DFT results

β-Si3N4 in P63/m, interstitial C, charge 0, Cs symmetry, atom: the defect's C, with 1 N and 3 Si as neighbours
functional: r2SCAN meta-GGA
highest single-atom vibrational wavenumber with all other atoms frozen: 857 1/cm
ν̃_E (intermediate-stiffness axis, all other atoms fixed): 788 1/cm
single-atom vibrational frequency in the softest direction with all other atoms frozen: 788 1/cm

monoclinic HfO2 in P21/c, C on O's site next to S on O's site, charge +1, at a 3-fold site of O, C1 symmetry, atom: the defect's S, with 1 C, 4 Hf and 5 O as neighbours
functional: r2SCAN meta-GGA
highest single-atom vibrational wavenumber with all other atoms frozen: 499 1/cm
ν̃_E (intermediate-stiffness axis, all other atoms fixed): 302 1/cm
single-atom vibrational frequency in the softest direction with all other atoms frozen: 259 1/cm

alpha-quartz silica in P3221, defect pair of a substitutional Ge impurity at the Si site and a substitutional C impurity at the O site, charge -1, C1 symmetry, atom: the defect's C, with 1 Si and 1 Ge as neighbours
functional: r2SCAN meta-GGA
highest single-atom vibrational wavenumber with all other atoms frozen: 960 1/cm
ν̃_E (intermediate-stiffness axis, all other atoms fixed): 525 1/cm
single-atom vibrational frequency in the softest direction with all other atoms frozen: 288 1/cm

4H-silicon carbide, defect pair of a substitutional B impurity at the Si site and a substitutional Al impurity at the Si site, 4H polytype, charge -1, Cs symmetry, atom: the defect's B, with 3 C as neighbours
functional: r2SCAN meta-GGA
highest single-atom vibrational wavenumber with all other atoms frozen: 776 1/cm
ν̃_E (intermediate-stiffness axis, all other atoms fixed): 714 1/cm
single-atom vibrational frequency in the softest direction with all other atoms frozen: 487 1/cm

diamond cubic silicon in Fd-3m, defect pair of an interstitial N atom and Sb on a lattice site, charge 0, Cs symmetry, atom: the defect's N, with 3 Si as neighbours
functional: r2SCAN meta-GGA
highest single-atom vibrational wavenumber with all other atoms frozen: 908 1/cm
ν̃_E (intermediate-stiffness axis, all other atoms fixed): 562 1/cm
single-atom vibrational frequency in the softest direction with all other atoms frozen: 245 1/cm